DFT results

Compound & Space group & System & Functional & Remark & Result \\
\hline
F-covered monoclinic HfO$_{2}$($\bar{1}$11), 18.3 F atoms/nm² & - & top Hf atom (originally bonded to already come out onto the surface, 6.3 Å from its site, and has 6 F) carrying 2 Me2amd (the surface has 2 F fewer; Me2amd = N,N'-dimethylacetamidinate), restructured surface, 1.31 nm² supercell & r²SCAN+rVV10 & includes a rearrangement of the surface; the surface has many rebuilt forms, and lower ones may exist; the surface is metastable, as it has a lower form & Bader charge of the Hf atom 2.70 e; total Bader charge of the ligands -0.98 e; outward displacement of the Hf atom -0.10 Å; length of the Hf atom's shortest bond to the surface 2.10 Å; number of the Hf atom's remaining bonds to the surface 3 \\
a free-standing (100) film of 6 cation layers cut from monoclinic (P21/c) ZrO2 & - & with 1 × (O replaced by 2 Cl) on each face per 28 Å² cell & r²SCAN+rVV10 & not checked against measurements & effective coordination number in cation layer 1 (counted from the surface, mean of both faces) 6.2; effective coordination number in cation layer 2 (counted from the surface, mean of both faces) 6.7; effective coordination number in cation layer 3 (counted from the surface, mean of both faces) 6.7 \\
dried amorphous SiO$_{2}$ substrate with exposed, strained silicon sites and 1.4 × 10¹⁴ free OH groups per cm² & - & O atom (in C6H15O3Si; bonded to C and Si; one of 2 alike) of reacted Si(OEt)4 (split into C6H15O3Si (on O) and C2H5O (on Si)), adsorbate coverage of 0.69 per nm² & r²SCAN+rVV10 & one small patch, and a learned potential made the glass; the surface is metastable, as it has a lower form; other products may be lower & bond length O-C 1.43 Å; bond length O-Si 1.63 Å; height above the adsorbate-free surface's top heavy atom 1.4 Å \\
InGaZnO$_{4}$ in a low-density amorphous state at 5.24 g/cm³ & - & In atom (bonded to 6 O at 2.05 to 2.42 Å), quenched sample no. 5, free of defects & HSE06 on r²SCAN geometries & such values missed their lab check, which had only other elements; a learned potential made the glass & quadrupole coupling C_Q of ¹¹⁵In -283 MHz \\
wurtzite Al$_{0.67}$Sc$_{0.33}$N containing 8.33 at.% boron relative to total cations & - & biaxially strained (-3%) (0001) film, single Al$_{28}$Sc$_{16}$B$_{4}$N$_{48}$ SQS, coherent polarization reversal through the layered hexagonal phase & DFT-r2SCAN & - & spontaneous polarization (half the charge switched along c) 119.5 μC/cm² \\
H adatom layer on the (110) face of molybdenum & - & cell cross-section 1.12 nm^2 & rev-vdW-DF2 & - & work function (15.2 per nm²) 4.88 eV; mean Bader charge per adsorbate (15.2 per nm²) -0.41 e; work function (16.9 per nm²) 5.00 eV; mean Bader charge per adsorbate (16.9 per nm²) -0.39 e \\
dissociation of adsorbed CO$_{2}$ into adsorbed CO and O on O-precovered Rh(111) (9.9 O atoms per nm²) & - & cell cross-section 1.01 nm^2 & RPBE//rev-vdW-DF2 & the layer rearranges into a higher form than its reference, and a lower one may exist; the search may have missed a lower arrangement of the layer & reverse activation barrier from the separately adsorbed products 0.92 eV; energy of the transition state relative to the gas-phase reactant 3.00 eV; energy of the transition state less that on the clean surface, both relative to the gas 1.92 eV \\
t-phase Hf$_{0.5}$Zr$_{0.5}$O$_{2}$ (space group P42/nmc) with 6.25 cation% Si & - & +1% biaxial strain relative to the polar phase's (111) plane, lowest-energy orientation for this phase, one Hf$_{15}$Zr$_{15}$Si$_{2}$O$_{64}$ SQS cell & DFT (LDA) & not checked against measurements; the tetragonal cell is distorted, and is tetragonal only on average & shortest edge of the pseudocubic cell 4.990 Å; middle edge of the pseudocubic cell 5.062 Å; longest edge of the pseudocubic cell 5.134 Å \\
interstitial H in amorphous In-Ga-Zn oxide (In:Ga:Zn = 1:1:4) & - & 156-atom sample no. 1, Fermi level at the conduction band minimum, against ½H2 & HSE06 (relaxed in HSE06) & a learned potential made the glass; the activation energy is too high, to judge by measurements & lowest formation energy plus long-range migration barrier (charge +1) 0.32 eV \\
pristine TiN(100) & - & ordered monolayer of the phosphonic acid C8H19O3P (R-PO(OH)2 → RPO3* + H2, R = octyl), 3.74 molecules/nm², 1 per cell & BEEF-vdW on rev-vdW-DF2 geometries & this kind of calculation missed its lab check; such changes were mostly too negative & change in work function on coating 0.82 eV \\
an isolated pair of neutral P and Nb atoms & - & lowest electronic state found, classical scattering by the repulsive part of the potential, by centre-of-mass energy & scalar-relativistic r²SCAN & not checked against measurements & momentum-transfer cross section (at 100 eV) 3.84 Å²; momentum-transfer cross section (at 300 eV) 2.32 Å²; momentum-transfer cross section (at 1000 eV) 1.13 Å²; momentum-transfer cross section (at 3000 eV) 0.541 Å² \\
cubic rhodium aluminide & Pm$\bar{3}$m, no. 221 & point defect F$_{\mathrm{i}}$, most favorable position, F 2-fold coordinated by Al, with respect to F in gaseous F$_{2}$ & PBEsol on rescaled r²SCAN geometries & not checked against measurements & solution energy (without zero-point energy) 1.07 eV; solution energy (with zero-point energy from r2SCAN) 1.10 eV \\
monoclinic HfO2 & P21/c & interstitial C, charge +1, spin 1/2, about C1 symmetry, nucleus: Hf with 7 O at 2.03 to 2.22 Å, 3.0 Å from the atom with the most spin & PBEsol on HSE06 geometries & - & net spin on the atom (in its Voronoi cell) 0.017 electrons \\
paired Y_Zr and V_O at the 180° DW on (010) in o-ZrO$_{2}$ (Pca2_1) & - & wall: tetragonal pattern retained and polar layers in register, charge: +1, defect positions: (0, 0, 0) and (-0.25, -0.25, 0.25) in nonpolar parent cell, site: O (CN 3), wall area per complex: 54 Å² & r²SCAN on r²SCAN+rVV10 geometries & not checked against measurements; the wall slides freely from some places; uncorrected for its images' field, which can attract the wall & binding energy to the wall (positive if they attract) 0.990 eV \\
zinc-blende ZnSe & F-43m & interstitial Cl & DFT-HSE06 & a lower state may be missing; this method missed its lab check & highest stable charge 1 e; lowest stable charge -1 e \\
SiO$_{2}$ on polar Al$_{0.25}$Ga$_{0.75}$N surfaces & - & O atom (bonded to 2 Si at 1.65 Å with an angle of 141°; 6.2 Å into the amorphous SiO2 from the interface at the metal face (0001) of Al0.25Ga0.75N) in a stack & r²SCAN ΔSCF on HSE06 geometries & atoms' shifts narrowly missed their lab check; one small model of the interface & core-level O 1s binding-energy shift (relative to the mean line inside the amorphous SiO2) 0.19 eV \\
a 4-layer stack of InSe in AbbA BccB AbbA BaaB stacking & - & sites lettered from the bottom, anions in capitals & DFT (LDA) & not checked against measurements & mean electrostatic potential at layer 2's atoms minus layer 1's (from the bottom) 1.8 mV; mean electrostatic potential at layer 3's atoms minus layer 2's (from the bottom) 15.3 mV; mean electrostatic potential at layer 4's atoms minus layer 3's (from the bottom) -22.0 mV \\
amorphous indium gallium zinc oxide with an atomic ratio of In:Ga:Zn = 3:1:2 & - & O atom (neighbours Ga at 1.88 Å (which has 5 O), Zn at 2.08 Å (5 O), In at 2.09 Å (5 O), Zn at 2.19 Å (5 O); 3.2 Å from the defect) at an O vacancy holding one H (charge +1; as H on metal; the missing O was bonded to 3 In; nearest metals In at 2.1 Å, In at 2.2 Å, In at 2.6 Å, Zn at 3.3 Å and Zn at 3.5 Å) & r²SCAN ΔSCF & not checked against measurements; a learned potential made the glass; without the cell's charged background, about 0.2 eV higher per unit of positive charge & core-level O 1s binding-energy shift (relative to its element's mean in the defect-free film) 0.16 eV \\
interstitial H in a stack of amorphous Al2O3 between Mo(110) electrodes & - & 1.3 Å from the electrode's outer plane at interface 1, 8.9×10¹³ per cm² & DFT-HSE06 & one site in one model; only its sign was checked against measurements & shift of the electron barrier (positive if the effective work function rises) 0.00 eV \\
hydroxylated α-Al2O3(0001), with 5.1 terminal OH and 5.1 bridging OH per nm² & - & reaction O-H* + Hf(NEtMe)4 → O-Hf(NEtMe)3* + HNEtMe (first ligand exchange), 1.37 nm² cell & ωB97M-V//r²SCAN+rVV10 & not checked against measurements & adsorption energy before reaction (negative if bound) -0.95 eV; reaction energy (from the separated reactants to the separated products) -1.45 eV; reaction energy (from the separated reactants to the separated products, at the best site found) -1.53 eV; reaction energy (from the separated reactants to the adsorbed products, before desorption) -2.03 eV; desorption energy of the gaseous product 0.58 eV \\
amorphous Ga$_{2}$O$_{3}$ & - & Ga atom (bonded to 5 O; 3.97 Å from the defect) at an O vacancy (charge 0; the missing O was bonded to 3 Ga; nearest metals Ga at 1.7 Å, Ga at 1.9 Å, Ga at 3.1 Å, Ga at 3.2 Å and Ga at 3.7 Å) & HSE06 on r²SCAN geometries & such values missed their lab check; a learned potential made the glass; includes a lasting rearrangement of the glass & quadrupole coupling C_Q of ⁷¹Ga -21.0 MHz \\
the (20-21)[1-210] symmetric tilt grain boundary in hcp Os & - & - & DFT-PBEsol & not checked against measurements & work of separation 6.71 J/m² \\
aqueous cleavage of the Si-O bond of Si(CH(CH3)2)(OH)2-OSiH3 (a cluster model of a low-k film or a silane's monolayer) by HF & - & microsolvated by 3 extra waters, 1 mol/L etchant, associative route & r²SCAN-D4/SMD//B3LYP-D4 & this method missed its lab check & Gibbs energy of the reactant complex relative to the separated reactants (25 °C) 11.6 kJ/mol; Gibbs energy of the first transition state relative to the separated reactants (Si-F forms and H transfer, 25 °C) 60.7 kJ/mol; Gibbs energy of the first intermediate relative to the separated reactants (adduct, 25 °C) 57.3 kJ/mol; Gibbs energy of the second intermediate relative to the separated reactants (adduct, 25 °C) 48.2 kJ/mol; Gibbs energy of the third transition state relative to the separated reactants (Si-O breaks, 25 °C) 50.7 kJ/mol; Gibbs energy of the product complex relative to the separated reactants (25 °C) 8.2 kJ/mol \\
4H-silicon carbide & - & point defect N$_{\mathrm{i}}$, 4H polytype, charge 0, Cs symmetry, local vibrational mode: the 3rd highest of 4 & DFT-r2SCAN & - & isotope shift of the harmonic wavenumber (¹⁵N in place of ¹⁴N at the defect's N) -25.8 cm-1 \\
cubic ruthenium aluminide & Pm$\bar{3}$m, no. 221 & antiphase boundary with (110) as its boundary plane, R = 1/2[1$\bar{1}$1], after lateral translation from the ideal configuration, normal strain ε = +3%, incl. work against the constant normal stress & DFT-r2SCAN & this method missed its lab check & fault energy 411 mJ/m² \\
amorphous In$_{2}$O$_{3}$ & - & In atom (bonded to 6 O and 1 H; to 7 O without the defect; 2.03 Å from the defect) at interstitial H (charge -1; as H on metal; nearest metals In at 1.9 Å, In at 2.0 Å, In at 2.8 Å, In at 2.8 Å and In at 3.3 Å) & DFT-r2SCAN & such values missed their lab check, which had only other elements; a learned potential made the glass; usually not the lowest form at this charge & quadrupole coupling C_Q of ¹¹⁵In -129 MHz; field-gradient asymmetry η 0.48 \\
single Ag atom on free-standing monolayer 1H-MoS$_{2}$ with a single Mo vacancy & - & at the saddle point for penetration through the sheet & r²SCAN+rVV10 & - & distance from the sheet's mid-plane 0.00 Å; Bader charge of Ag 0.43 e; Hirshfeld moment of Ag 0.05 μB; net spin moment 1 μB; shortest Ag-S distance 2.56 Å; shortest Ag-Mo distance 3.07 Å \\
ScAl & Pm-3m & stoichiometric crystal & PBEsol + transition-state theory with r²SCAN vibrations & the same calculation in r2SCAN missed its lab check on diffusion in compounds; a lower path may exist & Arrhenius activation energy at 300 °C of the net-transport (not tracer) diffusivity of Sc 2.37 eV; log10 of the net-transport (not tracer) diffusivity of Sc in cm²/s at 100 °C -33.6; log10 of the net-transport (not tracer) diffusivity of Sc in cm²/s at 300 °C -22.3; log10 of the net-transport (not tracer) diffusivity of Sc in cm²/s at 400 °C -19.2 \\
reaction 2 Ru(Me-amd)2(CO)2(g) + 4 SiHCl3(g) → Ru2Si3(s) + SiCl4(g) + 4 CH3NCCH2(g) + 4 HCN(g) + 4 CO(g) + 4 H2(g) + 8 HCl(g) & - & Me-amd: N,N'-dimethylacetamidinate & r²SCAN+rVV10//rev-vdW-DF2 & this method missed its lab check, putting depositions too far uphill & electronic reaction energy 22.70 eV; reaction free energy with each gas at 1 bar (200 °C) 7.57 eV; reaction free energy with each gas at 1 bar (300 °C) 4.89 eV; reaction free energy with each gas at 1 bar (400 °C) 2.20 eV \\
pristine tantalum (110) substrate & - & surface Ta atom (bonded to H and 10 Ta, and to O of the adsorbate; level with the adsorbate-free surface's top heavy atom) beside reacted H2O (split into OH (on Ta) and H (on Ta)), adsorbate coverage of 0.81 per nm² & RPBE ΔSCF on r²SCAN+rVV10 geometries & other products may be lower & core-level Ta 4f7/2 binding energy (from the Fermi level, calibrated to one measured line) 22.20 eV; core-level Ta 4f7/2 binding-energy shift (relative to the substrate's own line) 0.64 eV \\
β-Si3N4 & P63/m & Au on Si's site, net spin 0 μB at charge -1 and 1 μB at charge -2, in a metastable form at charge -2 & DFT-r2SCAN & the spin is unsure; such energies were too low in their lab check & vertical emission energy if radiative (electron capture at charge -1) 2.46 eV; vertical photoionization energy (electron release from charge -2) 3.57 eV; vertical emission energy if radiative (hole capture at charge -2) 1.42 eV; vertical photoionization energy (hole release from charge -1) 2.53 eV \\
the gas-phase reaction ZnMe(OSiMe3) → ZnMe + OSiMe3 & - & - & ωB97M-V//PBE0-D3(BJ) & not checked against measurements; unsure, as CCSD(T) disagrees & bond dissociation enthalpy at 298 K 445.3 kJ/mol; Gibbs energy of reaction at 298 K and 1 bar 402 kJ/mol; Gibbs energy of reaction at 500 K and 1 bar 370 kJ/mol; Gibbs energy of reaction at 700 K and 1 bar 338 kJ/mol \\